First-principles data

* tetragonal O₅Sc₂Sr₂ (space group P4/mmm, tetragonal): r²SCAN electron effective mass 0.79 electron masses
* monoclinic C₂CaN₂S₂ (space group C2/c, monoclinic): r²SCAN electron effective mass 1.90 electron masses
* monoclinic BaLaMnN₄ (space group P2₁/m, monoclinic): r²SCAN electron effective mass 1.70 electron masses
* monoclinic NaNpTe₃Tl (space group P2₁/m, monoclinic): r²SCAN+rVV10 electron effective mass 13.00 electron masses
* tetragonal C₂Ca (space group I4/mmm, tetragonal): r²SCAN electron effective mass 0.46 electron masses
* monoclinic Ca₅MnP₄ (space group Cm, monoclinic): r²SCAN electron effective mass 1.80 electron masses
* C11H11N3S2 (space group P-1): r²SCAN+rVV10 electron effective mass 3.50 electron masses
* monoclinic Ag₂AsKSSe₃ (space group Cm, monoclinic): r²SCAN+rVV10 electron effective mass 0.21 electron masses
* monoclinic BaO₈P₂Si (space group C2/m, monoclinic): r²SCAN electron effective mass 0.54 electron masses
* cubic CoCr₄NiS₈ (space group F4̄3m, cubic): r²SCAN electron effective mass 3.10 electron masses
* rhombohedral Ga₂Se₆Zn₃ (space group R3, rhombohedral): r²SCAN electron effective mass 0.19 electron masses
* Li3VO4·8H2O (space group Pc): r²SCAN+rVV10 electron effective mass 19.00 electron masses
* monoclinic CaO₇Si₂Zr (space group C2, monoclinic): r²SCAN electron effective mass 3.60 electron masses
* sibirskite (BCaHO₃): r²SCAN electron effective mass 0.53 electron masses
* Ca5Au2N4 (space group P4/ncc): r²SCAN electron effective mass 0.98 electron masses
* monoclinic Se₂TeZn₃ (space group Cc, monoclinic): r²SCAN+rVV10 electron effective mass 0.13 electron masses
* orthorhombic As₂Rb₂V (space group Ibam, orthorhombic): r²SCAN+rVV10 electron effective mass 0.27 electron masses
* NbV2Se4 (space group C2/m): r²SCAN electron effective mass 1.70 electron masses
* PrH2Cl (space group R-3m): r²SCAN+rVV10 electron effective mass 1.20 electron masses
* trigonal BaCu₂S₄Sn (space group P3₁21, trigonal): r²SCAN electron effective mass 0.19 electron masses
* monoclinic Cl₆TiV₂ (space group C2/m, monoclinic): r²SCAN+U+rVV10 electron effective mass 34.00 electron masses
* triclinic C₁₄H₁₄N₂S₃ (space group P1̄, triclinic): r²SCAN+rVV10 electron effective mass 1.80 electron masses
* rhombohedral Cl₆MnNa₂Pb (space group R3, rhombohedral): r²SCAN+U+rVV10 electron effective mass 2.90 electron masses
* rhombohedral Br₈CdIn₃Na₃ (space group R3̄m, rhombohedral): r²SCAN+rVV10 electron effective mass 0.61 electron masses
* FePdBr4 (space group I-4): r²SCAN+U+rVV10 electron effective mass 2.30 electron masses
* monoclinic CrO₆ScSr₂ (space group C2/m, monoclinic): r²SCAN+U electron effective mass 1.40 electron masses
* cubic Cd₂H₆Os (space group Fm3̄m, cubic): r²SCAN electron effective mass 0.59 electron masses
* orthorhombic Cl₃P (space group Pnma, orthorhombic): r²SCAN+rVV10 electron effective mass 2.60 electron masses
* monoclinic Cs₃DySe₆Y₂ (space group C2/m, monoclinic): r²SCAN+rVV10 electron effective mass 0.47 electron masses
* rhombohedral Rb₂S₆TaU (space group R3̄m, rhombohedral): r²SCAN+rVV10 electron effective mass 7.20 electron masses
* Te2Br (space group Pnma): r²SCAN+rVV10 electron effective mass 0.49 electron masses
* tetragonal F₅KRb₄ (space group I4/m, tetragonal): r²SCAN electron effective mass 0.50 electron masses